DFT results

According to r²SCAN+rVV10, a CaTiO3–CaZrO3 perovskite superlattice with (111) orientation (3/1 cation-layer stacking, stress-free, P21/c symmetry, a_pc ≤ b_pc ≤ c_pc) (remark: not checked against measurements) has a lattice constant a of 3.851 Å, a lattice constant b of 3.863 Å, a lattice constant c of 3.863 Å, a volume per formula unit of 57.46 Å³, a mean bond angle at the anions that join octahedra of 151.6 degrees and a largest deviation of a cell angle from 90° of 1.2 degrees.
At the r²SCAN+rVV10 level, polar orthorhombic (Pca21) Hf0.5Zr0.5O2 with Sr on 6.25% of the cation sites and Nb on 12.5% of the cation sites (stress-free, one quasi-random Hf13Zr13Nb4Sr2O64 cell) (remark: not checked against measurements) shows a lattice constant a of 5.267 Å, a lattice constant b of 5.052 Å and a lattice constant c of 5.106 Å.
According to PBEsol, silicon-doped, cation-deficient Zn0.67Mg0.33O, hexagonal BN-like polymorph with planarity enforced, 2.08% dopant and 2.08% compensating vacancies on cation sites (stress-free, Zn30Mg16SiO48 SQS supercell, one configuration) (remark: not checked against measurements) has a lattice constant a of 3.448 Å and a lattice constant c of 4.339 Å.
According to r2SCAN, ZB GaN containing 16.7% strontium and 16.7% silicon (cation basis) (stress-free, Ga32Sr8Si8N48 SQS supercell, one configuration) (remark: not checked against measurements) has a lattice constant a of 4.613 Å.
At the r2SCAN level, Li/Y co-doped rocksalt ZnO with 25% Li and 25% Y on the cation sites (stress-free, Zn24Li12Y12O48 SQS supercell, one configuration) (remark: not checked against measurements) shows a lattice constant a of 4.436 Å.
According to r²SCAN+rVV10, Fe-substituted GaN in the zinc blende structure, with a Fe cation site fraction of 8.33% (stress-free, Ga44Fe4N48 SQS supercell, one configuration) (remark: not checked against measurements; an electronic state is unsure) has a lattice constant a of 4.494 Å.
According to r2SCAN, zinc-blende Zn0.67Mg0.33O doped with 8.33% Na on the cation sublattice and compensated by 4.17% vacancies on the O sublattice (stress-free, Zn28Mg16Na4O46 SQS supercell, one configuration) (remark: not checked against measurements) has a lattice constant a of 4.599 Å.
According to r²SCAN+rVV10, planar-constrained hexagonal h-AlN with 8.33% of the cations replaced by Li and 16.7% by Si (stress-free, Al36Si8Li4N48 SQS supercell, one configuration) (remark: not checked against measurements) has a lattice constant a of 3.275 Å and a lattice constant c of 4.088 Å.
At the r2SCAN level, ZB GaN containing 12.5% magnesium and 4.17% tungsten (cation basis) (stress-free, Ga40Mg6W2N48 SQS supercell, one configuration) (remark: not checked against measurements) shows a lattice constant a of 4.541 Å.
According to PBEsol, the Ruddlesden-Popper phase Ba4Hf3O10 ((001) growth plane, -2% equibiaxial strain, Cmce, ideal Ruddlesden–Popper axes a ≤ b) (remark: not checked against measurements) has a lattice constant a of 4.075 Å, a lattice constant b of 4.075 Å, a lattice constant c of 30.397 Å, a volume per formula unit of 252.32 Å³ and a mean bond angle at the anions that join octahedra of 171.3 degrees.
According to PBEsol, planar-constrained hexagonal h-ZnO with 16.7% of the cations replaced by Na and 16.7% by Y (stress-free, Zn32Na8Y8O48 SQS supercell, one configuration) (remark: not checked against measurements) has a lattice constant a of 3.549 Å and a lattice constant c of 4.566 Å.
According to RPBE, Co (No. 225) has a lattice constant a of 3.555 Å. In the lab, it shows a = 3.54 Å (γ, fcc, high-temperature phase).
At the r²SCAN+rVV10 level, ZB AlN containing 8.33% indium and 8.33% lutetium (cation basis) (stress-free, Al40In4Lu4N48 SQS supercell, one configuration) (remark: not checked against measurements) shows a lattice constant a of 4.475 Å.
According to r²SCAN+rVV10, ZB GaN containing 12.5% strontium and 12.5% germanium (cation basis) (stress-free, Ga36Sr6Ge6N48 SQS supercell, one configuration) (remark: not checked against measurements) has a lattice constant a of 4.606 Å.
According to LDA, (Al, Nb) co-doped SrZrO3 perovskite (1 Al and 1 Nb on Zr sites per 8 f.u.) (minimum-energy configuration among those sampled, fully optimized, P-1 symmetry, a ≤ b ≤ c in pseudocubic notation) (remark: not checked against measurements) has a lattice constant a of 4.003 Å, a lattice constant b of 4.005 Å, a lattice constant c of 4.011 Å, a volume per formula unit of 64.30 Å³, a mean bond angle at the anions that join octahedra of 159.5 degrees and a largest deviation of a cell angle from 90° of 0.1 degrees.
At the r2SCAN level, the zinc-blende phase of Al0.75Sc0.25N in which titanium substitutes for 8.33% of the cations and carbon for 8.33% of the anions (stress-free, Al32Sc12Ti4C4N44 SQS supercell, one configuration) (remark: not checked against measurements) shows a lattice constant a of 4.530 Å.
At the LDA level, layered hexagonal (held flat) GaN with Gd on 33.3% of the cation sites (clamped to the wurtzite phase's (0001) plane at -2% biaxial strain, one quasi-random Ga32Gd16N48 cell) (remark: not checked against measurements) shows a lattice constant a of 3.306 Å and a lattice constant c of 5.736 Å.
According to PBEsol, rock salt AlN with Ga on 12.5% of the cation sites and Y on 12.5% of the cation sites (stress-free, one quasi-random Al36Ga6Y6N48 cell) (remark: not checked against measurements) has a lattice constant a of 4.205 Å.
According to PBEsol, planar-constrained hexagonal h-Al0.67Sc0.33N with 8.33% of the cations replaced by Ca and 8.33% by Ti (stress-free, Al24Sc16Ti4Ca4N48 SQS supercell, one configuration) (remark: not checked against measurements) has a lattice constant a of 3.503 Å and a lattice constant c of 4.341 Å.
At the LDA level, layered hexagonal (held flat) AlN with O on 6.25% of anion sites and compensating vacancies on 2.08% of cation sites (clamped to the wurtzite phase's (0001) plane at -1% biaxial strain, Al47N45O3 cell) (remark: not checked against measurements) shows a lattice constant a of 3.058 Å and a lattice constant c of 4.384 Å.
According to r2SCAN, planar-constrained hexagonal h-ZnO with 4.17% of the cations replaced by Li and 4.17% by Al (stress-free, Zn44Li2Al2O48 SQS supercell, one configuration) (remark: not checked against measurements) has a lattice constant a of 3.406 Å and a lattice constant c of 4.445 Å.
At the LDA level, Be/Ge co-doped rocksalt GaN with 12.5% Be and 12.5% Ge on the cation sites (stress-free, Ga36Be6Ge6N48 SQS supercell, one configuration) (remark: not checked against measurements) shows a lattice constant a of 4.173 Å.
At the r2SCAN level, zinc blende BeO with Mg on 16.7% of the cation sites (stress-free, one quasi-random Be40Mg8O48 cell) (remark: not checked against measurements) shows a lattice constant a of 3.927 Å.
At the LDA level, perovskite (SrHfO3)_8 containing 1 Hf-site In and 1 O-site F (lowest-energy config. found, stress = 0, SG P1, pseudocubic a ≤ b ≤ c) (remark: not checked against measurements) shows a lattice constant a of 4.042 Å, a lattice constant b of 4.042 Å, a lattice constant c of 4.049 Å, a volume per formula unit of 66.14 Å³, a mean bond angle at the anions that join octahedra of 154.7 degrees and a largest deviation of a cell angle from 90° of 0.5 degrees.
At the LDA level, anatase TiO2 with 1 In for Ti and 1 interstitial Li in 16 formula units (lowest arrangement found, stress-free, space group Pmm2, the ideal anatase cell's axes a ≤ b) (remark: not checked against measurements; functionals give different space groups) shows a lattice constant a of 3.764 Å, a lattice constant b of 3.781 Å, a lattice constant c of 9.518 Å and a volume per formula unit of 33.87 Å³.
At the LDA level, layered hexagonal (held flat) AlN with Ca on 16.7% of the cation sites and Hf on 16.7% of the cation sites (clamped to the wurtzite phase's (0001) plane at -2% biaxial strain, one quasi-random Al32Ca8Hf8N48 cell) (remark: not checked against measurements) shows a lattice constant a of 3.212 Å and a lattice constant c of 4.658 Å.
According to r²SCAN+rVV10, zinc blende Zn0.67Mg0.33O doped with Ga on 8.33% of cation sites, charge-compensated by cation vacancies on 4.17% of cation sites (stress-free, Zn26Mg16Ga4O48 SQS supercell, one configuration) (remark: not checked against measurements) has a lattice constant a of 4.538 Å.
At the r2SCAN level, ZrO2 (polar orthorhombic, Pca2_1) with Mg on 3.12% of cation sites and O-site vacancies of which 1.56% of O sites are compensating and 1.56% uncompensated (stress-free, Zr31MgO62 SQS supercell, one configuration) (remark: not checked against measurements) shows a lattice constant a of 5.271 Å, a lattice constant b of 5.067 Å and a lattice constant c of 5.101 Å.
According to PBEsol, planar-constrained hexagonal h-AlN with 8.33% of the cations replaced by Be and 8.33% by Zr (stress-free, Al40Be4Zr4N48 SQS supercell, one configuration) (remark: not checked against measurements) has a lattice constant a of 3.312 Å and a lattice constant c of 4.238 Å.
At the r²SCAN+rVV10 level, Mg/Si co-doped rocksalt Al0.75Sc0.25N with 2.08% Mg and 2.08% Si on the cation sites (stress-free, Al34Sc12SiMgN48 SQS supercell, one configuration) (remark: not checked against measurements) shows a lattice constant a of 4.171 Å.
At the r²SCAN+rVV10 level, anatase TiO2 with 1 La for Ti and 1 Cl for O in 16 formula units (lowest arrangement found, stress-free, space group P1, the ideal anatase cell's axes a ≤ b) (remark: not checked against measurements) shows a lattice constant a of 3.774 Å, a lattice constant b of 3.833 Å, a lattice constant c of 10.365 Å, a volume per formula unit of 37.46 Å³ and a largest deviation of a cell angle from 90° of 2.3 degrees.
According to LDA, perovskite BaZrO3 with 1 Ca for Zr and 1 O vacancy in 8 formula units (lowest arrangement found, stress-free, space group Pm, pseudocubic axes a ≤ b ≤ c) (remark: not checked against measurements) has a lattice constant a of 4.142 Å, a lattice constant b of 4.155 Å, a lattice constant c of 4.178 Å, a volume per formula unit of 71.91 Å³, a mean bond angle at the anions that join octahedra of 167.9 degrees and a largest deviation of a cell angle from 90° of 0.2 degrees.